Calculated properties

| formula | symmetry | case | method | remark | highest-frequency Γ mode without LO–TO splitting [cm⁻¹] |
|---|---|---|---|---|---|
| MgPt2La2 | Immm, no. 71 | - | DFT-r2SCAN | without LO-TO splitting | 259 |
| Pt2Zr | Immm, no. 71 | - | PET-MAD-S 1.6 (machine-learned potential) | without LO-TO splitting | 173 |
| HgZn2Se2Te | Cm, no. 8 | +1.5% shear strain between [100] and [010] | DFT-PBEsol | without LO-TO splitting | 209 |
| CrB-type VB | Cmcm | +2.4% biaxial strain in the (100) plane, other dimensions held | DFT-HSE06 | without LO-TO splitting | 716 |
| ZrSiN2O | Cc, no. 9 | - | PET-OMAD-S (machine-learned potential) | without LO-TO splitting | 1000 |
| CsBrF2 | Pnnm | at 2 GPa | DFT-r2SCAN | without LO-TO splitting | 450 |
| CdMgGe2As4 | I-4, no. 82 | - | DFT-PBEsol | without LO-TO splitting | 290 |
| SnCu5Si | P4/mmm, no. 123 | - | SevenNet-0 (machine-learned potential) | without LO-TO splitting | 323 |